Computed values

a-Si3N4 (NH2 areal density = 4.3 nm⁻², NH areal density = 4.3 nm⁻²), etch step (*N)3SiF + HF(g) → (*N)2SiF2 + *NH (HF breaking the Si-N back bond, with a neighbouring group of the surface as the proton's relay), at the Si that starts bonded to F at 1.61, N at 1.74, N at 1.74 and N at 1.75 Å, whose 1.74 Å bond breaks, 1.16 nm² cell | HSE06-D3(BJ)//r²SCAN+rVV10 (remark: not checked against measurements; its edge-sharing tetrahedra may be unusually reactive; one patch of a glass that a learned potential made; one site of one small amorphous model; the surface is metastable, as it has a lower form) | E(product) − E(separated reactants): -1.06 eV